When Pb replacing Bi (PbBi) in tetragonal BaPd₄BiP₂ (P4/mmm) (1/4 substitution) is calculated with rMS-RPBEl (remark: doubtful: it includes the strain energy of another functional's geometry), the substitution energy E_sub is 0.0 eV.
We ran HSE12s on the (100) surface of WMo (P4/nmm) (8.9 Å film) and found that its calculated band gap is 0.0 eV.
We ran PBEsol on the (110) surface plane of cubic Sc₂IrCo (Fm3̄m) (6.7 Å thick film) and found that its highest spin magnetic moment among all atomic sites is 0.000 μB.
We ran vdW-DF-cx on S substituting for O (next to 2 Nb) in K3Nb2BiO9 (P-3m1) (1 in 18) and found that its calculated widest band gap in the vicinity of the Fermi level is 0.628 eV and its calculated energy separation between the highest filled and lowest empty states is 0.000 eV.